First-principles data

DD-r2SCANH predicts that Al2In2P3As in P-4m2 (-1.5% uniaxial strain parallel to [110]) has a calculated smallest direct gap of 2.101 eV.
DFT-r2SCAN gives As2GeO5 in Cmc2_1 a density of 4.311 g/cm³, a mean distance to the nearest neighbour of 1.763 Å, a lattice constant b of 4.997 Å and a lattice constant c of 5.326 Å.
r2SCAN-L predicts that MoAuAl in I4mm has a volume of 15.9 Å³ per atom.
DFT-PBEsol gives RhKSe2 in R3m a formation energy of -0.73 eV per atom.
DFT-PBEsol gives MgInAlSeS3 in P1 a static dielectric constant of 8.4.
optB88-vdW predicts that Ca2BiI in R-3m has a bulk modulus of 27 GPa.
r2SCAN+SOC gives Mo2TaVC4 in R-3m a calculated band gap of 0.00 eV.
DFT-r2SCAN gives HfCuAgSe3 in Cmcm a calculated band gap of 0.54 eV.
PBEsol+D3(BJ) gives HgCs2Te2 in I4/mmm (remark: without LO-TO splitting) a highest zone-center phonon frequency of 214 cm⁻¹.
DFT-PBEsol predicts that strontium metavanadate in C2/m has a formation energy of -2.65 eV per atom.
DFT-r2SCAN gives HfPS in P4/nmm a calculated band gap of 0.00 eV.
DFT-PBEsol predicts that IrNaRb2Cl6 in Fm-3m has a formation energy of -1.42 eV per atom.